Calculations on a (001)-cut slab of La2Ni3Si2 (~12 Å thick, indexed on the ordered crystal's axes, outermost Ni replaced by Cu) with DFT (PBEsol) yield an avg. NN distance r_NN of 2.524 Å, an out-of-plane distance between the outermost atoms of 10.64 Å and a d_NN between a substituted site and the rest of the film of 2.332 Å.

With DFT (r2SCAN), we obtain for orthorhombic Ag7Cu3(010) surface in Amm2, #38 (t_film = 6.0 Å) an avg. NN distance r_NN of 2.647 Å, a film thickness (nucleus to nucleus) of 4.195 Å and a shortest interatomic distance of 2.437 Å.

With DFT (PBEsol), we obtain for the (10-11) surface of Cr2Rh2C in R-3m (4.7 Å film) an avg. NN distance r_NN of 2.147 Å, a film thickness (nucleus to nucleus) of 3.583 Å and a shortest interatomic distance of 1.895 Å.

Calculations on the (11-20) surface of FrKCl2 in R-3m (11.7 Å film) with hybrid DFT (HSE06) yield an avg. NN distance r_NN of 3.206 Å, a film thickness (nucleus to nucleus) of 9.812 Å and a shortest interatomic distance of 3.042 Å.

Calculations on tetragonal NpCl4(110) surface in I41/amd, #141 (t_film = 11.6 Å) with DFT (PBEsol) yield an avg. NN distance r_NN of 2.574 Å, a film thickness (nucleus to nucleus) of 11.66 Å and a shortest interatomic distance of 2.451 Å.

With DFT (r2SCAN), we obtain for tetragonal Fr2WOCl5(100) surface in I4mm, #107 (t_film = 7.1 Å) an avg. NN distance r_NN of 2.490 Å, a film thickness (nucleus to nucleus) of 6.723 Å and a shortest interatomic distance of 1.704 Å.

With DFT (r2SCAN), we obtain for tetragonal La5As4S(110) surface in I4/mmm, #139 (t_film = 9.1 Å) an avg. NN distance r_NN of 2.997 Å, a film thickness (nucleus to nucleus) of 6.208 Å and a shortest interatomic distance of 2.865 Å.

Calculations on the (100) surface of CaScSb in I4/mmm (8.9 Å film) with DFT (r2SCAN) yield an avg. NN distance r_NN of 3.085 Å, a film thickness (nucleus to nucleus) of 6.975 Å and a shortest interatomic distance of 3.006 Å.

Calculations on hexagonal IrRh3Cu3(0001) surface in P63/m, #176 (t_film = 4.3 Å) with DFT (r2SCAN) yield an avg. NN distance r_NN of 2.533 Å, a film thickness (nucleus to nucleus) of 2.136 Å and a shortest interatomic distance of 2.528 Å.

Calculations on cubic RuRh3(311) surface in Pm-3m, #221 (t_film = 9.1 Å) with DFT (r2SCAN) yield an avg. NN distance r_NN of 2.564 Å, a film thickness (nucleus to nucleus) of 7.728 Å and a shortest interatomic distance of 2.482 Å.

Calculations on rhombohedral SrSnO3(11-20) surface in R-3c, #167 (t_film = 5.8 Å) with hybrid DFT (HSE06) yield an avg. NN distance r_NN of 2.083 Å, a film thickness (nucleus to nucleus) of 4.917 Å and a shortest interatomic distance of 1.938 Å.

Calculations on rhombohedral MgLaAu4Zn2(10-10) surface in R-3m, #166 (t_film = 5.1 Å) with DFT (r2SCAN) yield an avg. NN distance r_NN of 2.664 Å, a film thickness (nucleus to nucleus) of 3.989 Å and a shortest interatomic distance of 2.528 Å.

With DFT (r2SCAN), we obtain for monoclinic FeTa2O6(010) surface in C2/m, #12 (t_film = 7.5 Å) an avg. NN distance r_NN of 1.872 Å, a film thickness (nucleus to nucleus) of 5.989 Å and a shortest interatomic distance of 1.773 Å.

With DFT (PBEsol), we obtain for rhombohedral FePtPdNi(11-20) surface in R3m, #160 (t_film = 6.7 Å) an avg. NN distance r_NN of 2.507 Å, a film thickness (nucleus to nucleus) of 5.334 Å and a shortest interatomic distance of 2.376 Å.

With r²SCAN+D3(BJ), we obtain for an ultrathin sheet of monoclinic Bi2Sb4Se3Te6 in Cm, #8 (2 monolayers) an avg. NN distance r_NN of 2.990 Å, an out-of-plane distance between the outermost atoms of 17.36 Å and a mean interlayer distance of 10.21 Å.

Calculations on tetragonal Si2C(110) surface in I41/amd, #141 (t_film = 4.6 Å) with DFT (r2SCAN) yield an avg. NN distance r_NN of 1.817 Å, a film thickness (nucleus to nucleus) of 3.333 Å and a shortest interatomic distance of 1.745 Å.